At the DFT-r2SCAN level, Ni3Ga2 in R-3m shows a colour CIELAB (L*) of 73, a colour CIELAB (a*) of 6, a colour CIELAB (b*) of 10 and a colour CIELAB (C*) of 12. According to r²SCAN+U, monoclinic CuMg2WO6 (copper magnesium tungsten oxide) in No. 14 has a Neel temperature of 15 K, a mean field temperature of 32 K, a Curie Weiss temperature of -24 K, a magnon bandwidth of 19 meV, a fastest magnon speed of 12 km/s and a slowest magnon speed of 0.72 km/s.